bare Ru(0001) versus α-cristobalite SiO2(101) with 4.9 single silanols per nm², initial uptake of bis(ethylcyclopentadienyl)ruthenium after the inhibitor (dimethylamino)trimethylsilane (100 Pa; a full layer wherever it stays), precursor at 10 Pa by transition-state theory on optB88-vdW//r2SCAN+rVV10 (no better than guessing on published processes) (remark: r2SCAN+rVV10 missed its lab check on sticking probabilities; first steps on ideal surfaces, not a film's selectivity; this approach missed its lab check on selectivity; uptake on Ru(0001) is rough; uptake on hydroxylated cristobalite may be too high) -> log10 of the uptake rate on Ru(0001) over that on hydroxylated cristobalite (150 °C) 39.1, log10 of the uptake rate on Ru(0001) over that on hydroxylated cristobalite (250 °C) 31.9, log10 of the uptake rate on Ru(0001) over that on hydroxylated cristobalite (350 °C) 27.1